Crystal, Symmetry, Case, Method, Mean nearest-neighbor separation [Å], z_max − z_min of the slab's atomic positions [Å], Minimum distance between any two atoms [Å]
quartz (silica), P3_221, "(0001) face, 7.3 Å thick film", r2SCAN meta-GGA, 1.577, 6.480, 1.513
alpha-cristobalite germanium dioxide(0 0 1), -, 7.3 Å thick film, GGA-PBE, 1.727, 6.856, 1.639